DFT results

Crystal	Space group	Method	Remark	Excess enthalpy over a mechanical mixture of Amm2 Cd4SSe2Te and Amm2 Zn4SSe2Te [meV/atom]
Zn2Cd2SSe2Te	Amm2	LC-ωPBE	doubtful: it includes the strain energy of another functional's geometry	17.04